Simulation summary

compound	case	functional	remark	Br 3d5/2 core-level shift (CLS) from Br bound to Hf in gas-phase HfBr4 after conversion to the vacuum scale by adding the adsorbate-free surface's work function [eV]	Br 3d5/2 binding-energy shift excluding final-state relaxation, relative to Br bound to Hf in gaseous HfBr4 and aligned to the vacuum level by adding the adsorbate-free work function [eV]	screening term in ΔEB(Br 3d5/2) relative to Hf-bound Br in HfBr4(g), with the adsorbate-free work function φ added to the Fermi-referenced EB [eV]
Ru(0001)-(2×2) with 0.25 ML of O in hcp sites	Br atom (bonded to Hf, and to Ru of the surface) of intact adsorbed HfBr4, coverage 0.99 per nm²	r2SCAN ΔSCF on r2SCAN+rVV10 geometries	not checked against measurements; partly dissociated, with a bond stretched by over 18%; a bond of the surface opens	-1.97	0.45	-2.42